r2SCAN on r2SCAN+rVV10 geometries gives a surface Ni atom (bonded to 6 Al and 3 Ni, and to W of the adsorbate; 0.3 Å below the adsorbate-free surface's top heavy atom) beside intact adsorbed WF6 on bare (110) face of NiAl (adsorbate coverage of 1.08 per nm²) (remark: partly dissociated, with a bond stretched by over 18%; may be in another magnetic state; at best metastable, as a reacted form is lower) a ground-state partial charge on Ni from Bader analysis of -1.91 e and an atoms-in-molecules (AIM) charge on Ni with the core vacancy present and its charge counted of -1.21 e.
r2SCAN on r2SCAN+rVV10 geometries gives a surface Ni atom (bonded to 5 Si, and to Mo of the adsorbate; level with the adsorbate-free surface's top heavy atom) beside reacted Mo(CO)6 (split into C5MoO5 (on Ni and Si) and CO (on Ni)) on bare NiSi (010) substrate (Pnma axes, b < a, c) (adsorbate coverage of 0.89 per nm²) (remark: the thin slab distorts; the surface is metastable, as it has a lower form; other products may be lower) a ground-state partial charge on Ni from Bader analysis of -0.25 e and an atoms-in-molecules (AIM) charge on Ni with the core vacancy present and its charge counted of 0.08 e.